DFT results

[LAK on r2SCAN geometries] amorphous InGaZnO₄ quenched at 270 K/ps, O atom (bonded to 2 In, 1 Ga and 1 Zn at 1.86 to 2.30 Å), defect-free, quenched sample 5 (remark: such values missed their lab check; a learned potential made the glass): electric quadrupole coupling constant C_Q of the O-17 nucleus = -1.92 MHz
[r²SCAN] a-InGaZnO (In:Ga:Zn = 1:3:6), O atom (bonded to 1 In, 1 Ga and 1 Zn; 3.93 Å from the defect) at an O vacancy holding one H (charge +1; as H on metal; the missing O was bonded to 1 Ga and 2 Zn; nearest metals Ga at 1.8 Å, Zn at 1.9 Å, Zn at 2.3 Å, Zn at 2.6 Å and Ga at 3.3 Å) (remark: such values missed their lab check; a learned potential made the glass): electric quadrupole coupling constant C_Q of the O-17 nucleus = 5.33 MHz, EFG asymmetry parameter η = 0.46